Simulation summary

Compound, Symmetry, Functional, Result
Ti3BN (21-1) surface, P21/m, r²SCAN, E_vac − EF 3.93 eV
MgGa2O4, P4122, HSE06, volume per atom 10.1 Å3/atom
MnNi6Ir, Fm-3m, r²SCAN, density 10.86 g/cc; E_compound − E_competing phases 3 meV per atom; cohesive energy Ec 4.90 eV/atom; total DOS at the Fermi energy 0.86 per eV per atom
Ta3Co2Hg2, I4/mmm, r²SCAN, largest atomic magnetic moment 1.65 Bohr magnetons; magnetization 0.00 T; Fermi-level spin polarization magnitude 0.00 %; energy of the lowest non-ferromagnetic order relative to the ferromagnetic state -5 meV per magnetic atom
MgPtCdGa (10-10) surface, P-3m1, r²SCAN, surface energy γ 1.11 J m-2
Cu2HgGeTe2S2, Fmm2, r²SCAN, magnetic moment 0.00 μB/atom
UW7Sb16O48, P1, r²SCANh, density 6.80 g/cc; E_compound − E_competing phases 12 meV per atom
Ag2MgSiSe3S, Cm, G0W0 with spin-orbit coupling, computed bandgap energy 2.20 eV